At the RPBE level, interstitial O at the asymmetric 40.5° grain boundary (5 -14 3)/(-5 -13 6) (Σ23) in bcc Mo (site ranked 45 of 86 from the most stable by a learned potential, 0.66 solute atoms per nm²) (remark: not checked against measurements) shows a segregation energy E_seg, referenced to the lowest-energy site in bulk Mo (negative means segregation is favorable) of -1.65 eV.